First-principles data

1. Mn diffusion along the Σ11 [1-10] symmetric tilt boundary with a (113) boundary plane in fcc Cu: RPBE (remark: the same calculation in r2SCAN missed its lab check) Ea along [1-10], with any defect formation energy included 1.16 eV, Ea along [33-2], with any defect formation energy included 1.57 eV, activation energy difference relative to bulk diffusion, along the easiest direction -0.48 eV, ΔQ + E_seg for the direction of lowest activation energy, with ΔQ = Qgb − Q_bulk -0.55 eV